Simulation summary

- monoclinic HfO2 (No. 14), Ti-Mg pair (TiHf–MgHf), charge -1, spin 1/2, about C1 symmetry, nucleus: Hf with 7 O at 2.05 to 2.23 Å, 2.23 Å from the atom with the most spin: DFT-HSE06 (remark: this charge is never the stable one; the isotropic part lacks core polarization) ¹⁷⁷Hf Fermi contact hyperfine interaction -17.1 MHz, ¹⁷⁷Hf dipolar HFC A_dip (A∥ = A_iso + 2A_dip) -0.57 MHz